DFT results

Task: estimate the ωB97X-D3(BJ) result for the gas-phase IrCl(CO)<sub>3</sub> + AlH<sub>3</sub> ligand-exchange product complex before dissociation into IrH(CO)<sub>3</sub> and AlH<sub>2</sub>Cl (singlet).
Answer: distance between the Ir and Cl atoms whose bond is broken in the reaction 3.93 Å, iridium-chlorine bond order from Mayer analysis for the bond that the reaction breaks 0.00, distance between the Al and H atoms whose bond is broken in the reaction 1.92 Å, aluminum-hydrogen bond order from Mayer analysis for the bond that the reaction breaks 0.29, r_Ir–H (bond formed during the reaction) 1.67 Å and Ir-H Mayer bond order (bond formed by the reaction) 0.55

Q: What does ωB97X-D3(BJ) give for gaseous IrCl⁻ (quartet, anion of: iridium monochloride) (remark: a ground state's spin is unsure)?
A: The R_Ir–Cl is 2.368 Å.